Calculated properties

Q: What does DFT (PBEsol) give for a B atom occupying a C lattice site (site 3 of 3) in Si$_4$C$_3$Ge (space group Pm, #6) (16.7% B)?
A: The density of states N(E) averaged over approximately E$_F$ ± 0.4 eV is 0.082 states/eV per atom.

Q: What does PBE+D3(BJ) give for Sb$_4$Se$_3$Te$_3$ (space group P2/m, #10)?
A: The cell parameter a is 7.184 Å, the cell parameter along the b axis is 4.151 Å, the lattice parameter c is 9.946 Å, the mass density is 6.368 g cm⁻³, the average nearest-neighbor distance is 2.900 Å and the lattice parameter β (conventional cell) is 103.3 °.